First-principles data

Calculations on EuHf(AsO4)2 [C2] with r2SCAN shifted to the HSE06 gap yield a calculated onset energy in excess of the band gap E_g of 0.11 eV, a direct absorption onset at α = 10 μm⁻¹ of 2.37 eV, an absorption coefficient at 589 nm from direct transitions of 0.00 per μm and a maximum theoretical PV efficiency for a 0.5-micrometer-thick absorber (direct absorption only) of 17.1 %.

With r²SCAN, we obtain for Cu₃IrY₂Ge₄ [P4̄m2, tetragonal] an EFG V_zz (Y) of -1.19 ×10²¹ V/m² and a (V_xx − V_yy)/V_zz at the Y site of 0.01.

Calculations on Ga₃PtCa₂ [Cm, monoclinic] with r²SCAN yield a ⟨V_Bader⟩(Ca) of 13.8 Å3, a ⟨V_Bader⟩(Pt) of 29.5 Å3 and a ⟨V_Bader⟩(Ga) of 22.1 Å3.

Calculations on LaPdCu [P-6m2] with r²SCAN yield an EFG V_zz (Pd) of 8.12 ×10²¹ V/m², a (V_xx − V_yy)/V_zz at the Pd site of 0.00, an unsigned quadrupole coupling constant (QCC) of Pd of 130 MHz, a highest pure quadrupole resonance frequency of palladium of 38.9 MHz, an EFG V_zz (Cu) of 6.18 ×10²¹ V/m² and a (V_xx − V_yy)/V_zz at the Cu site of 0.00.